DFT results

alpha-quartz silicon(IV) oxide, Hf<sub>Si</sub>-F<sub>O</sub> associate, net charge +1 e by DFT (r2SCAN) => Bader partial charge q on one oxygen atom lying 1.8 Å from the defect center -1.41 e, avg. Bader charge (2 O sites, 1.9 Å from defect center) -1.40 e, Bader partial charge q on one silicon atom lying 3.0 Å from the defect center 3.24 e, Bader partial charge q on one silicon atom lying 3.2 Å from the defect center 3.21 e, Bader partial charge q on one silicon atom lying 3.3 Å from the defect center 3.22 e, Bader partial charge q on one oxygen atom lying 3.4 Å from the defect center -1.61 e
hydroxyl-covered monoclinic HfO<sub>2</sub>(001) with a bridging OH density of 7.6 × 10¹⁴ cm⁻², surface O atom (bonded to 2 Hf; accepting an H bond from O; 0.3 Å below the surface's top heavy atom; one of 4 alike) by r²SCAN on r²SCAN+rVV10 geometries => O Bader charge (ground state) -1.24 e, Bader charge on core-ionised O, counting the hole's positive charge -0.74 e
corundum (aluminum(III) oxide), H<sub>i</sub>-C<sub>Al</sub> associate, net charge +2 e by DFT (r2SCAN) => Bader partial charge q on one oxygen atom lying 1.6 Å from the defect center -1.67 e, Bader partial charge q on one aluminum atom lying 1.7 Å from the defect center 2.51 e, partial charge q from Bader analysis of one O atom 1.9 Å away from the defect center, the lower in signed value of 2 types there -1.67 e, Bader charge on a single O atom at 1.9 Å from the defect centre, the higher of 2 distinct values there -1.37 e, Bader partial charge q on one oxygen atom lying 2.0 Å from the defect center -1.37 e, Bader partial charge q on one oxygen atom lying 2.1 Å from the defect center -1.37 e